r2SCAN run on Ar at the bcc Mo Σ17 (530)[001] symmetric tilt grain boundary, most stable interstitial site, one solute atom per 0.87 nm² (remark: this method missed its lab check) finished: segregation energy relative to a substitutional site in bulk Mo (negative = favorable segregation) = -0.97 eV